Simulation summary

Crystal	Case	Method	Remark	Result
bare (110) face of tungsten	reaction Mo(cht)(CO)3 → Mo(cht)(CO)2* + CO* (Mo(cht)(CO)3 = tricarbonyl(cycloheptatriene)molybdenum) at a full inhibitor layer of 3-hexyne (bound by hexyne → C6H9* + ½ H2; 3.4 per nm²), cell footprint 1.48 nm², gas pressure set to 10 Pa	transition-state theory on optB88-vdW//r2SCAN+rVV10	not checked against measurements; an unconfirmed saddle; with estimated vibrations	Arrhenius activation energy of the reaction from the adsorbed state (250 °C) 1.62 eV; log10 of the rate constant of the reaction from the adsorbed state in s⁻¹ (250 °C) -5.9; log10 of the forward rate per site in s⁻¹, ignoring the reverse reaction (250 °C) -13.6
H loss from CH3O* to give HCHO* and H* on the Si-terminated (10-11) facet of hexagonal-phase MoSi2	-	r2SCAN+rVV10//rev-vdW-DF2	the same calculation in rev-vdW-DF2 missed its lab check; the surface itself rearranges	activation barrier from the adsorbed reactant 1.65 eV
reaction Si2* → 2 Si* on Ni/Si-terminated NiSi(111)	-	harmonic transition-state theory on optB88-vdW//rev-vdW-DF2	the same calculation in rev-vdW-DF2 missed its lab check on barriers; the barrier may be far too high, as the path may not begin at the reactant's lowest pose	log10 of the backward rate constant in s⁻¹ (300 °C, per site at unit coverages) 3.1
a free-standing (111) film of 5 cation layers cut from non-polar orthorhombic (Pbcn) HfO2	indexed on a 4.9 × 5.7 × 5.2 Å cell, at +1.5% biaxial strain, bare	r2SCAN+rVV10	not checked against measurements	mean bond length of O bound to 2 cations (at the surface) 1.97 Å; mean Bader charge of O bound to 2 cations (at the surface) -1.26 e; mean bond length of O bound to 3 cations (at the surface) 2.14 Å; mean Bader charge of O bound to 3 cations (at the surface) -1.35 e
amorphous Si3N4 with surface densities of 4.3 NH2 and 4.3 NH per nm²	tetrakis(dimethylamido)hafnium adsorbed on a full inhibitor layer of butylamine (bound by BuNH2 → C4H11N*; 1.7 per nm²), A = 1.16 nm² per cell	optB88-vdW//r2SCAN+rVV10	not checked against measurements; one patch of a glass that a learned potential made; the reference layer relaxed to a lower form; the slab has a lower form	molecular adsorption energy (negative if bound) -1.40 eV
H interstitial in 5:1:3 (In:Ga:Zn) amorphous In-Ga-Zn oxide	structure 6, 168 atoms per cell	r²SCAN	a learned potential made the glass; the activation energy is too high, to judge by measurements	long-range migration barrier from the deepest site (charge +1) 1.36 eV
gas-phase dissociative electron attachment e⁻ + Si(nPr)(OMe) → Si(OMe) + nPr⁻	-	B2GP-PLYP-D3(BJ)//ωB97X-D3(BJ)	not checked against measurements	thermochemical threshold energy at 0 K 3.03 eV
B-doped zinc-blende GaN (4.17% of cations replaced)	unstressed, disorder represented by a single Ga46B2N48 quasirandom cell	PBEsol	not checked against measurements	energy relative to the wurtzite phase 8.9 meV per formula unit